First-principles data

With DFT-r2SCAN, we obtain for Rb2PbF2I4 in I4/mmm a hole effective mass (harmonic mean over directions) of 0.820 m₀.
With DFT-r2SCAN, we obtain for InGa₆As₇ in R3m, rhombohedral a hole effective mass (harmonic mean over directions) of 0.146 m₀.
With DFT-r2SCAN, we obtain for Pb₃SnHgSe₅ in R3m, rhombohedral a hole effective mass (harmonic mean over directions) of 0.367 m₀.
With DFT-r2SCAN, we obtain for TlBiF₆ in R3̄, rhombohedral a hole effective mass (harmonic mean over directions) of 3.273 m₀.
Calculations on WO₃ in P4̄2₁m, tetragonal (uniaxially strained by -0.8% along [001]) with DFT-HSE06 (remark: doubtful) yield a hole effective mass (harmonic mean over directions) of 1.603 m₀.
Calculations on GaSCl in Amm2, orthorhombic (+0.75% (001) biaxial strain) with rev-vdW-DF2 yield a hole effective mass (harmonic mean over directions) of 1.706 m₀, a strain energy Es of 0.346 meV/atom and a direction-averaged in-plane stress σip (positive for tension) of 0.522 GPa.
With mBJ, we obtain for ordered Ga₀.₈₇₅Al₀.₁₂₅S in P3m1, trigonal (+2% (0001) biaxial strain) a hole effective mass (harmonic mean over directions) of 1.105 m₀.
With r2SCAN+D3(BJ), we obtain for C₁₀H₁₀F₆ClN₂P in C2/m, monoclinic (remark: doubtful) a hole effective mass (harmonic mean over directions) of 6.406 m₀.
With SOGGA, we obtain for Sr2SiGeH12 in R-3m (+2.4% biaxial strain in the (0001) plane, other dimensions held) (remark: doubtful) a hole effective mass (harmonic mean over directions) of 0.597 m₀.
With r2SCAN+D3(BJ), we obtain for C₄H₄O₂ in P2₁, monoclinic (under an applied pressure of 1.5 GPa) (remark: doubtful: two programs disagree under rVV10) a hole effective mass (harmonic mean over directions) of 2.846 m₀.
Calculations on AsSnPS₆ in R3, rhombohedral with DFT-r2SCAN yield a hole effective mass (harmonic mean over directions) of 0.472 m₀.
Calculations on Cs₂HI in P4/mbm, tetragonal (+0.5% (001) biaxial strain) with DFT-r2SCAN yield a hole effective mass (harmonic mean over directions) of 3.247 m₀, a strain energy Es of 0.100 meV/atom and a direction-averaged in-plane stress σip (positive for tension) of 0.110 GPa.
Calculations on NaBa₄Ta₃O₁₂ in Im3̄m, cubic (+4.5% shear, axes [110] and [001]) with DFT-PBEsol (remark: doubtful: the result may have an error that comes from the set-up or the analysis) yield a hole effective mass (harmonic mean over directions) of 1.038 m₀.
With DFT-PBEsol, we obtain for Ba₂ScAl₃O₈ in P3, trigonal (remark: doubtful) a hole effective mass (harmonic mean over directions) of 4.163 m₀.
Calculations on anti-K2NiF4-type K₄OBr₂ (uniaxially strained by +3% along [110]) with DFT-r2SCAN (remark: doubtful) yield a hole effective mass (harmonic mean over directions) of 1.646 m₀.
With DFT-r2SCAN, we obtain for Lu₂Sc₃Ga₂N₇ in I4mm, tetragonal a hole effective mass (harmonic mean over directions) of 0.340 m₀.
Calculations on LuScCu₂O₂Se₂ in P4mm, tetragonal (uniaxially strained by -3% along [110]) with DFT-PBEsol yield a hole effective mass (harmonic mean over directions) of 0.467 m₀, a median optical transition energy of 4.775 eV, a strain energy Es of 6.651 meV/atom and a uniaxial stress (tension positive) of -4.786 GPa.
With DFT-PBEsol, we obtain for PtS in P4₂/m, tetragonal (remark: doubtful: the gap is so narrow that the bands may be inverted) a hole effective mass (harmonic mean over directions) of 0.620 m₀.
With PBEsol+D3(BJ), we obtain for CaLi₄P₂ in R3̄m, rhombohedral a hole effective mass (harmonic mean over directions) of 0.407 m₀.
With DFT-PBEsol, we obtain for B6As5Sb in Pm a hole effective mass (harmonic mean over directions) of 0.239 m₀, an isotropic shear modulus μ (Hill approximation) of 117.4 GPa, an isotropic Young's modulus in the Voigt–Reuss–Hill (VRH) scheme of 272.1 GPa, a Poisson's ratio (Voigt–Reuss–Hill average) of 0.159 and a Vickers hardness (empirical model) of 17.73 GPa.
With DFT-r2SCAN, we obtain for Ca₂B₂SiO₇ in P4̄2₁m, tetragonal (uniaxially strained by +2% along [100]) (remark: doubtful) a hole effective mass (harmonic mean over directions) of 6.621 m₀.
With revTPSS, we obtain for C₂₄H₁₄N₂O₂Se₂ in P2₁/c, monoclinic (remark: doubtful) a hole effective mass (harmonic mean over directions) of 4.356 m₀.
With DFT-r2SCAN, we obtain for K₂Au₂HfTe₄ in C222, orthorhombic a hole effective mass (harmonic mean over directions) of 0.572 m₀ and a median optical transition energy of 3.651 eV.
Calculations on Ca₃V₂O₈ in C2/m, monoclinic (uniaxially strained by -0.75% along [010]) with DFT-PBEsol yield a hole effective mass (harmonic mean over directions) of 2.227 m₀, a strain energy Es of 0.277 meV/atom and a uniaxial stress (tension positive) of -0.856 GPa.
With DFT-PBEsol, we obtain for Ca₂MnO₃ in Immm, orthorhombic (remark: doubtful) a hole effective mass (harmonic mean over directions) of 6.341 m₀.
Calculations on Lu₂CCl₂ in R3̄m, rhombohedral (under an applied pressure of 1 GPa) with rev-vdW-DF2 (remark: doubtful) yield a hole effective mass (harmonic mean over directions) of 0.894 m₀.
Calculations on PbMg5S4Se2 in P3m1 with DFT-r2SCAN (remark: doubtful) yield a hole effective mass (harmonic mean over directions) of 3.237 m₀.
Calculations on InAsS₃Se in P1, triclinic (same cell size and shape as InPS₃Se) with DFT-r2SCAN yield a hole effective mass (harmonic mean over directions) of 0.838 m₀, an isotropic shear modulus μ (Hill approximation) of 11.63 GPa, an isotropic Young's modulus in the Voigt–Reuss–Hill (VRH) scheme of 30.24 GPa, a Poisson's ratio (Voigt–Reuss–Hill average) of 0.300 and a vL (polycrystal) of 3.233 km s⁻¹.
Calculations on tetragonal CaTiO₃ (uniaxially strained by +0.8% along [100]) with DFT (LDA) yield a hole effective mass (harmonic mean over directions) of 1.896 m₀.
Calculations on NaGaGeO₄ in I4̄, tetragonal with DFT-r2SCAN yield a hole effective mass (harmonic mean over directions) of 2.662 m₀.
With DFT-HSE06, we obtain for ordered Zr₀.₇₅Ti₀.₂₅O₂ in P4̄3m, cubic (remark: doubtful) a hole effective mass (harmonic mean over directions) of 2.302 m₀.
With DFT (LDA), we obtain for orthorhombic KAlO₂ (-1.6% (001) biaxial strain) (remark: doubtful) a hole effective mass (harmonic mean over directions) of 3.078 m₀.